First-principles data

With r²SCAN, we obtain for a H interstitial defect in tantalum iridium germanide TaIrGe (#216) (remark: may include the filling of a band) a binding energy for single-H insertion of -1.63 eV.
With r²SCAN, we obtain for a H interstitial defect in ZrGa$_3$ intermetallic (#139) a binding energy for single-H insertion of -0.72 eV, a change in cell volume induced by one extra hydrogen atom of 4.5 Å^3 and a Δμ$_{tot}$ of the cell upon incorporation of a single H atom of 0.00 Bohr magnetons.